Calculated properties

## CsTaNbS4 (Pm), (010) surface
DFT (r2SCAN) results
surface energy σ: 0.32 J/m^2

## AcPtSb (actinium platinum antimonide) (F-43m), (210) facet
DFT (r2SCAN) results
remark: perhaps lowered by a distortion
surface energy σ: 0.76 J/m^2

## Li<sub>2</sub>BaI<sub>4</sub> (lithium barium iodide) (Cccm), (112) facet
r²SCAN+rVV10 results
surface energy σ: 0.23 J/m^2

## CsIr2As2 (I4/mmm), (001) surface, another cut
r²SCAN+rVV10 results
surface energy σ: 0.67 J/m^2

## AcRhSi3 (I4mm), (112) surface
DFT (r2SCAN) results
surface energy σ: 1.18 J/m^2

## Sr-Au-Pb compound SrAuPb (F-43m), (110) facet
DFT (r2SCAN) results
surface energy σ: 0.58 J/m^2

## Ni-Ti-Al compound Ni<sub>2</sub>TiAl (P6<sub>3</sub>/mmc), (10-12) facet, ISPIN = 1
DFT (r2SCAN) results
surface energy σ: 2.19 J/m^2

## Li-Pt-Sn compound Li<sub>2</sub>PtSn (F-43m), (331) facet
DFT (r2SCAN) results
surface energy σ: 0.89 J/m^2

## L10 NiZn (P4/mmm), (101) surface, no spin
DFT (PBE) results
surface energy σ: 1.43 J/m^2

## BeCN<sub>2</sub> (110) surface (Cmc2<sub>1</sub>)
r²SCAN+rVV10 results
surface energy σ: 0.58 J/m^2

## Zr2VAs2 (P4/nmm), (001) surface
r²SCAN+rVV10 results
surface energy σ: 0.70 J/m^2

## KNi<sub>2</sub>Si<sub>2</sub> (potassium nickel silicide) (I4/mmm), (103) facet, ISPIN = 1
DFT (PBE) results
remark: perhaps lowered by a distortion
surface energy σ: 0.45 J/m^2

## rock salt LuN (100) surface
DFT (PBE) results
surface energy σ: 1.13 J/m^2

## L13 Pt<sub>3</sub>Cu (110) surface
DFT (r2SCAN) results
surface energy σ: 1.72 J/m^2

## AuInCl<sub>6</sub> (gold indium chloride) (C2), (11-2) facet
r²SCAN+rVV10 results
remark: perhaps lowered by a distortion
surface energy σ: 0.20 J/m^2

## Ti4As5 (P-3m1), (0001) surface
DFT (r2SCAN) results
surface energy σ: 0.40 J/m^2

## Ac2PdAs2 (R3m), (01-12) surface
DFT (r2SCAN) results
surface energy σ: 1.01 J/m^2

## Li2Sr3Rh7 (R-3m), (0001) surface, another cut
DFT (r2SCAN) results
surface energy σ: 1.15 J/m^2

## half-Heusler MgNiBi (331) surface, ISPIN = 1
DFT (r2SCAN) results
surface energy σ: 0.95 J/m^2

## K<sub>2</sub>PdO<sub>2</sub> (potassium palladium oxide) (Immm), (011) facet
r²SCAN+rVV10 results
surface energy σ: 0.64 J/m^2

## Rb-Sr-Pd compound RbSrPd<sub>4</sub> (F-43m), (110) facet
DFT (LDA) results
surface energy σ: 1.14 J/m^2

## CuS (P63mc), (10-12) surface
DFT (r2SCAN) results
surface energy σ: 0.54 J/m^2

## L12-ordered CuAu<sub>3</sub> (111) surface
DFT (PBE) results
surface energy σ: 0.82 J/m^2

## Li<sub>2</sub>NiO<sub>3</sub> (lithium nickel oxide) (C2/m), (021) facet, ISPIN = 1
DFT (r2SCAN) results
remark: may be polar
surface energy σ: 1.53 J/m^2